DFT results

We ran PET-OMAD-S (machine-learned potential) on ZrSc<sub>2</sub>Pt<sub>3</sub>In<sub>3</sub> (Amm2) and found that its shear modulus (Hill average) is 49.24 GPa, its Young's modulus (Hill average) is 130.7 GPa, its Poisson's ratio (Hill average) is 0.327, its longitudinal speed of sound in a polycrystal is 4.210 km/s, its transverse speed of sound in a polycrystal is 2.137 km/s and its elastic Debye temperature is 267.2 K.
We ran MACE-MPA-0 (machine-learned potential) on ordered Mg<sub>0.5</sub>Cd<sub>0.5</sub>Se (P4/mmm) and found that its bulk modulus is 62 GPa.
When T′-type La<sub>3</sub>Ni<sub>2</sub>O<sub>6</sub> is calculated with PBEsol+DMFT, the calculated band gap is 0.0 eV.
When MnFeGe (Pmmn) is calculated with PBEsol+SOC, the net magnetic moment is 1.6 μB per atom.
When CTe<sub>2</sub> (Pbcn) ((001) in-plane biaxial strain of -1.2%) is calculated with rVV10, the hole mass (harmonic mean over directions) is 0.263 m_e, the energy relative to the unstrained cell is 0.563 meV/atom and the mean in-plane stress, positive in tension is -0.225 GPa.
We ran r²SCAN+rVV10 on WOBr<sub>2</sub>I<sub>2</sub> (P-1) (P-1 chemical order, 71% hetero-pairs) and found that its energy relative to the C2/m order is 6.345 meV/atom.
When Co<sub>3</sub>Fe<sub>2</sub>Pt (P3m1) is calculated with PBEsol+DMFT, the largest lasting moment of a d shell in the paramagnet is 2.350 μB and the largest instantaneous moment of a d shell is 2.668 μB.
We ran SevenNet-l3i5 (machine-learned potential) on LaNi<sub>2</sub>In (R-3m) and found that its formation energy is -0.4 eV per atom.
When ScHfNi<sub>4</sub>Si<sub>2</sub> (Amm2) is calculated with GGA-PBEsol, the lowest optical phonon at the zone centre (negative if imaginary) is 105.1 cm⁻¹.
We ran r²SCAN on Au<sub>3</sub>AgSn<sub>3</sub> (Cm) ((100) in-plane biaxial strain of -0.5%) and found that its lattice constant a is 13.32 Å, its lattice constant b is 4.343 Å, its lattice constant c is 5.568 Å, its density is 11.31 g/cm³, its mean distance to the nearest neighbour is 2.781 Å and its shortest distance from Sn to its first shell of neighbours is 2.717 Å.
When InZrCu<sub>4</sub> (F-43m) is calculated with AM05 (remark: doubtful: it includes the strain energy of another functional's geometry), the formation energy is -0.2 eV per atom.
We ran r²SCAN+D3(BJ) on C<sub>6</sub>H<sub>8</sub>O<sub>2</sub> (C2/c) (remark: without LO-TO splitting) and found that its highest zone-center phonon frequency is 3190 cm⁻¹.
We ran optB86b-vdW on ordered K<sub>0.5</sub>Na<sub>0.5</sub>AlGe (P4mm) and found that its volume is 24 Å³ per atom.
We ran MEAM (force field) on Mn<sub>5</sub>Fe (Amm2) and found that its volume is 12 Å³ per atom.
We ran rVV10 on C9H9NO2 (P-1) (+2.4% biaxial strain in the (001) plane, other dimensions held) (remark: doubtful) and found that its hole mass (harmonic mean over directions) is 8.381 m_e.
When ordered Ga<sub>0.2</sub>Al<sub>0.8</sub>N (I4/m) is calculated with GGA-PBEsol, the formation energy is -1.2 eV per atom.